Computed values

vapor-phase conversion of ScCl₃ and AlH₃ into ScHCl₂ and AlH₂Cl by exchange of ligands
functional: collision-limit rate theory on PW6B95-D3(BJ)//ωB97X-D3(BJ)
remark: not checked against measurements; no saddle was found, and the real rate may be far lower; the pair may be trapped as a complex
upper limit to log₁₀ k at 100 °C (high-pressure limit, k in cm³ molecule⁻¹ s⁻¹): -16.3
upper limit to log₁₀ k at 200 °C (high-pressure limit, k in cm³ molecule⁻¹ s⁻¹): -14.5
upper limit to log₁₀ k at 300 °C (high-pressure limit, k in cm³ molecule⁻¹ s⁻¹): -13.2
upper limit to log₁₀ k at 400 °C (high-pressure limit, k in cm³ molecule⁻¹ s⁻¹): -12.4

the gas-phase ligand exchange MoO2F2 + Al(CH3)3 → MoO2(CH3)F + Al(CH3)2F
functional: collision theory for hard spheres 5 Å across
remark: not checked against measurements; no saddle was found, and the real rate may be far lower
upper limit to log₁₀ k at 100 °C (high-pressure limit, k in cm³ molecule⁻¹ s⁻¹): -9.5
upper limit to log₁₀ k at 200 °C (high-pressure limit, k in cm³ molecule⁻¹ s⁻¹): -9.5
upper limit to log₁₀ k at 300 °C (high-pressure limit, k in cm³ molecule⁻¹ s⁻¹): -9.4
upper limit to log₁₀ k at 400 °C (high-pressure limit, k in cm³ molecule⁻¹ s⁻¹): -9.4